Computed values

Crystal & Symmetry & System & Method & Calculated bandgap [eV] & measured \\
\hline
Lu2Ni2GeSi & P-6m2 & on the lattice of La2Ni2GeSi & SG4 & 0.00 & - \\
Cu$_7$Si (copper silicide) & Fm$\bar{3}$m & +0.5% strain applied along the [110] axis & r2SCAN+rVV10 & 0.00 & - \\
Zr$_2$N (zirconium nitride) & P$\bar{3}$m1 & - & HSE12s+SOC & 0.00 & - \\
HfTiN$_2$S & I4mm & (001) plane strained biaxially by -0.5% & HSE & 1.74 & - \\
ZrMo2O8 & C2/m & +3.38% shear strain between [100] and [010] & DD-r2SCANH & 5.35 & - \\
MgZnSe2 & P3m1 & - & HSE & 2.75 & - \\
CaZnO$_2$ (calcium zinc oxide) & I4$_1$/amd & - & HSE06@PBE & 4.06 & - \\
L10 TiIr & - & - & r2SCAN+SOC & 0.00 & TiIr (phase not stated): band gap 0 eV (a metal, no gap) \\